- CsGaSe2-mC16 (C2/c): r²SCAN+rVV10 formation energy -1.16 eV per atom
- half-Heusler InLiSn: r2SCAN density 5.26 g/cm³, cohesive energy 2.71 eV/atom